First-principles data

According to r2SCAN, mode I cleavage on (211) in CuBe (No. 221) (copper and beryllium in the top layer of each fracture surface, split between planes spaced 1.09 Å apart) has a rigid-body separation energy E_sep at a crack opening of 1.4 Å of 3.220 J/m^2, a rigid-body separation energy E_sep at a crack opening of 1.9 Å of 3.942 J/m^2, a rigid-body separation energy E_sep at a crack opening of 2.6 Å of 4.427 J/m^2, a rigid-body separation energy E_sep at a crack opening of 3.6 Å of 4.657 J/m^2 and an energy per unit area to pull the two halves far apart without relaxation of 4.731 J/m^2.
According to r2SCAN, brittle cleavage on a (110) plane containing an interstitial hydrogen layer in InP (No. 216) (areal density of H 2.03 per nm² (1 every 2 planar primitive cells), neutral cell, cut across a 2.09 Å interlayer gap, mixed In/P termination on each face) has a rigid-body separation energy E_sep at a crack opening of 0.25 Å of 0.134 J/m^2, a rigid-body separation energy E_sep at a crack opening of 0.45 Å of 0.354 J/m^2, a rigid-body separation energy E_sep at a crack opening of 0.61 Å of 0.557 J/m^2, a rigid-body separation energy E_sep at a crack opening of 0.65 Å of 0.608 J/m^2, a rigid-body separation energy E_sep at a crack opening of 0.9 Å of 0.918 J/m^2 and a rigid-body separation energy E_sep at a crack opening of 1.4 Å of 1.398 J/m^2.
At the r2SCAN level, mode I cleavage on (10-11) in Bi (No. 166) (A7 phase, cleavage across the 2.01 Å interlayer gap) shows a rigid-body separation energy E_sep at a crack opening of 1.4 Å of 0.753 J/m^2, a rigid-body separation energy E_sep at a crack opening of 1.9 Å of 0.958 J/m^2, a rigid-body separation energy E_sep at a crack opening of 2.6 Å of 1.117 J/m^2, a rigid-body separation energy E_sep at a crack opening of 3.6 Å of 1.200 J/m^2 and an energy per unit area to pull the two halves far apart without relaxation of 1.224 J/m^2.
At the r2SCAN level, cleavage on the (110) plane of NiSi (Pnma) (MnP-type structure, axes b < a < c, a corrugated cut whose sides interlock by 0.40 Å, with Si outermost on both sides) (remark: this cut was chosen for its relaxed work, and a flat one may break fewer bonds) shows a rigid-body separation energy E_sep at a crack opening of 0.15 Å of 0.133 J/m^2, a rigid-body separation energy E_sep at a crack opening of 0.3 Å of 0.444 J/m^2, a rigid-body separation energy E_sep at a crack opening of 0.45 Å of 0.842 J/m^2, a rigid-body separation energy E_sep at a crack opening of 0.6 Å of 1.270 J/m^2, a rigid-body separation energy E_sep at a crack opening of 0.8 Å of 1.836 J/m^2 and a rigid-body separation energy E_sep at a crack opening of 1.05 Å of 2.488 J/m^2.
According to r2SCAN, cleavage through a sheet of Sb on Si sites in the (001) plane of MoSi2 (I4/mmm) (C11b structure, 2.44 Sb per nm² or 1 per 4 primitive cells of the plane, neutral cell, cut between atomic planes 1.33 Å apart, with Si outermost on both sides) has a rigid-body separation energy E_sep at a crack opening of 2.2 Å of 3.905 J/m^2 and an energy per unit area to pull the two halves far apart without relaxation of 4.216 J/m^2.
According to r2SCAN, mode I cleavage on (111) in InSb (No. 216) (split across an interplanar gap of 2.84 Å, exposing indium on one face and antimony on the opposite face) has a rigid-body separation energy E_sep at a crack opening of 1.05 Å of 0.833 J/m^2, a rigid-body separation energy E_sep at a crack opening of 1.4 Å of 1.100 J/m^2, a rigid-body separation energy E_sep at a crack opening of 1.9 Å of 1.362 J/m^2, a rigid-body separation energy E_sep at a crack opening of 2.6 Å of 1.542 J/m^2 and a rigid-body separation energy E_sep at a crack opening of 3.6 Å of 1.603 J/m^2.
According to r2SCAN, cleavage along a (10-10) plane doped with Mo at Ta sites in TaN (No. 187) (WC-type, 1/4 Mo per primitive surface cell (2.95 per nm²), neutral, cleavage plane between layers spaced 1.70 Å, one side N-terminated, the other Ta-terminated) (remark: r2SCAN probably overstates the clean faces' magnetism) has an energy per unit area to pull the two halves far apart without relaxation of 6.254 J/m^2.